Computed values

Ge1 Si1 in R-3m, No. 166 by DFT-LDA -> density 4.004 g/cm³, mean distance to the nearest neighbour 2.360 Å, lattice constant a 3.897 Å, lattice constant c 19.06 Å, mean distance from the Ge site to its 4 nearest neighbours 2.398 Å
Sn5ZnSe6 in R3 by GLLB-SC -> mean electron effective mass 0.55 electron masses